Computed values

We ran LDA on BiTlAuAgCl6 (space group R3) and found that its electron effective mass m* is 0.70 m₀.
When Ba2C3 (space group Pnnm) is calculated with PBEsol+D3(BJ), the electron effective mass m* is 0.92 m₀.
When AlInSc2N4 (space group C2/m) is calculated with r²SCAN (remark: doubtful), the electron effective mass m* is 0.63 m₀.
We ran M11-L on TiZrRa2O6 (space group Fm-3m) (remark: doubtful) and found that its electron effective mass m* is 0.75 m₀.
We ran r²SCAN+rVV10 on Ga2AuCuS4 (space group I-4) and found that its electron effective mass m* is 0.13 m₀.
When NaKS2O5 (space group P21/m) is calculated with BLYP, the electron effective mass m* is 1.82 m₀.
We ran r²SCAN on GaNbO4 (space group F-43m) (remark: doubtful) and found that its electron effective mass m* is 0.81 m₀.
When RbNaTeBr4Cl2 (space group C2) is calculated with r²SCAN, the electron effective mass m* is 1.52 m₀.
When rock-salt SrO (space group Fm-3m) (at 16 GPa) is calculated with GGA-PBEsol, the electron effective mass m* is 0.46 m₀. Measurements on SrO (Fm-3m) at ambient pressure find an electron mass of 0.77 m_e (polaron, Hall mobility).
When GaPtV (space group F-43m) is calculated with TASK, the electron effective mass m* is 0.26 m₀.
When SnCsSb (space group R3m) is calculated with GGA-PBEsol (remark: doubtful: the gap is so narrow that the bands may be inverted), the electron effective mass m* is 0.12 m₀.
We ran r²SCAN+D3(BJ)-ATM on NbRb2SeI2Br3 (space group Fmm2) (remark: doubtful) and found that its electron effective mass m* is 1.30 m₀.
When Mg4STeSe2 (space group Amm2) is calculated with HISS, the electron effective mass m* is 0.24 m₀.
When Ga2SSe2 (space group Imm2) is calculated with TASK, the electron effective mass m* is 0.26 m₀.
When AlTlZnS4 (space group I-4) is calculated with HLE17, the electron effective mass m* is 0.41 m₀.
We ran LDA on GeSnS2Se2 (space group Cm) (remark: doubtful) and found that its electron effective mass m* is 0.39 m₀.
When SnCaSc2O6 (space group R3) is calculated with r²SCAN, the electron effective mass m* is 0.59 m₀.
When TaFeSrBaO6 (space group F-43m) is calculated with AK13 (remark: not the ground state; doubtful), the electron effective mass m* is 0.99 m₀.
We ran SG4 on Rb2PoBr6 (space group I4/m) and found that its electron effective mass m* is 0.58 m₀.
When Ti2N2O (space group Cmc21) is calculated with LDA+U, the electron effective mass m* is 0.90 m₀.
When HfAuAgLi2S4 (space group I222) is calculated with GGA-PBEsol, the electron effective mass m* is 0.33 m₀.
We ran vdW-DF3-opt1 on Cd8S6TeSe (space group Pm) and found that its electron effective mass m* is 0.09 m₀.
When TiSn2SiO6 (space group R3) is calculated with r²SCAN+rVV10 (remark: doubtful), the electron effective mass m* is 1.72 m₀.
When ZnMgSi2O6 (space group I222) is calculated with LDA, the electron effective mass m* is 0.50 m₀.